Simulation summary

| Formula | Method | Initial-state Cd-Cl bond length for the ligand that is lost [Å] | sum of Wiberg-Mayer bond orders to the leaving ligand | Relaxed force constant of the bond that breaks [N/m] | QTAIM charge of the leaving ligand in the reactant [e] | Electronic dissociation energy to unrelaxed fragments [kJ/mol] |
|---|---|---|---|---|---|---|
| gas-phase reaction CdCl → Cd + Cl | PBE0-D3(BJ) | 2.355 | 0.49 | 157 | -0.58 | 201 |